First-principles data

Task: estimate the WC result for monoclinic ZrTa6C7 (C2/m) (+3% biaxial strain in the (001) plane).
Answer: density of states within about 0.4 eV of the Fermi energy 0.317 states/eV per atom

Q: What does DFT (PBEsol) give for monoclinic Ge5Se7 (C2/m) (+3% uniaxial strain along [100], other dimensions held) (remark: doubtful)?
A: The density of states within about 0.4 eV of the Fermi energy is 0.360 states/eV per atom.

Q: What does N12 give for orthorhombic ordered Ni5Sn0.5Si0.5Se2 (Cmmm)?
A: The density of states within about 0.4 eV of the Fermi energy is 0.597 states/eV per atom.

Q: What does r2SCAN meta-GGA give for monoclinic MoPdSe4 (P21/c)?
A: The density of states within about 0.4 eV of the Fermi energy is 0.569 states/eV per atom, the G_VRH is 53.92 GPa, the E_VRH is 138.4 GPa, the Poisson's ratio (Voigt–Reuss–Hill average) is 0.284, the polycrystalline longitudinal sound velocity is 4.945 km s⁻¹ and the transverse sound velocity vt of the polycrystalline aggregate is 2.717 km s⁻¹.